Computed values

DFT-r2SCAN run on orthorhombic yttrium tungstate finished: ε_elec from r2SCAN = 2.65
DFT-r2SCAN run on Sb4TeS5 (Pmn2_1) finished: ε_elec from r2SCAN = 11.26
DFT-r2SCAN run on PbSi2O6 (P-31m) finished: ε_elec from r2SCAN = 4.68
DFT-r2SCAN run on rock-salt calcium sulphide finished: ε_elec from r2SCAN = 4.59
DFT-r2SCAN run on RbSi3As3 (Pmn2_1) finished: ε_elec from r2SCAN = 7.54
DFT-r2SCAN run on ZnGaPS (R3m) finished: ε_elec from r2SCAN = 7.25
DFT-r2SCAN run on CuAu2TaTe4 (P-42m) finished: ε_elec from r2SCAN = 9.47
DFT-r2SCAN run on AlRhO3 (R-3) finished: ε_elec from r2SCAN = 5.84
DFT-r2SCAN run on MgIn4P4Te (R3m) finished: ε_elec from r2SCAN = 8.88
DFT-r2SCAN run on Na2MoO4 (Fd-3m) finished: ε_elec from r2SCAN = 2.81
DFT-r2SCAN run on CaPtO2 (C2/m) finished: ε_elec from r2SCAN = 5.30
DFT-r2SCAN run on NaBa4Ga2B8O18Br3 (P4_2nm) finished: ε_elec from r2SCAN = 2.96
DFT-r2SCAN run on CaAl2Se4 (Cccm) finished: ε_elec from r2SCAN = 5.38
DFT-r2SCAN run on CsBiSc2O6 (R-3) finished: ε_elec from r2SCAN = 3.33
DFT-r2SCAN run on LiAuGe2Cl6 (R-3) finished: ε_elec from r2SCAN = 3.17
DFT-r2SCAN run on Hg3V2O6 (P-1) finished: ε_elec from r2SCAN = 6.90
DFT-r2SCAN run on Al5BO5 (R3) finished: ε_elec from r2SCAN = 3.61
DFT-r2SCAN run on MgSn2F6 (Pmn2_1) finished: ε_elec from r2SCAN = 2.89
DFT-r2SCAN run on Cs3AgAl4O8 (P-1) finished: ε_elec from r2SCAN = 2.76
DFT-r2SCAN run on W2TeSeS2 (Pm) finished: ε_elec from r2SCAN = 11.74
DFT-r2SCAN run on tetragonal scheelite bismuth orthovanadate finished: ε_elec from r2SCAN = 6.46
DFT-r2SCAN run on ilmenite-type MgGeO3 (R-3) finished: ε_elec from r2SCAN = 3.38
DFT-r2SCAN run on WMoTe2Se2 (P-6m2) finished: ε_elec from r2SCAN = 14.39
DFT-r2SCAN run on SrPtH4 (P4/mmm) finished: ε_elec from r2SCAN = 7.92
DFT-r2SCAN run on KNaTa2O6 (R3) finished: ε_elec from r2SCAN = 4.77
DFT-r2SCAN run on hafnium(IV) selenite (P-3) finished: ε_elec from r2SCAN = 3.58
DFT-r2SCAN run on Pb2TiSnO6 (P4mm) finished: ε_elec from r2SCAN = 5.76
DFT-r2SCAN run on GeSiC2 (P3m1) finished: ε_elec from r2SCAN = 7.06
DFT-r2SCAN run on alpha-bismuth trioxide finished: ε_elec from r2SCAN = 6.10
DFT-r2SCAN run on Mg2In4Se3S5 (R3m) finished: ε_elec from r2SCAN = 6.05
DFT-r2SCAN run on Cs2MgCl4 (Fd-3m) finished: ε_elec from r2SCAN = 2.29
DFT-r2SCAN run on MoTeSe (P6_3mc) finished: ε_elec from r2SCAN = 14.50